DFT results

## hydroxylated α-quartz SiO2(0001) (9.7 geminal silanols/nm²), etch step (*O)SiF3 + ClF3(g) → *OClF2 + SiF4(g) (ClF3 breaking the last Si-O back bond; once the site has reacted with 1 HF), 1.44 nm² cell
HSE06-D3(BJ)//r2SCAN+rVV10 with a ωB97M-V cluster correction results
remark: not checked against measurements; a better way to the gas may need less
desorption energy of the gaseous product: 0.37 eV